crystal  method  remark  forward activation barrier from the adsorbed reactant [eV]
CF2C(O)CHC(CF3)O(ads) → CF3C(O)CHC(CF)O(ads) + F(ads) on the Ru(0001) surface  RPBE//rev-vdW-DF2  -  0.56
CH2CCCHCHCH(ads) → CH2CCCHCHC(ads) + H(ads) on the Rh(211) surface  rev-vdW-DF2  this method missed its lab check  0.50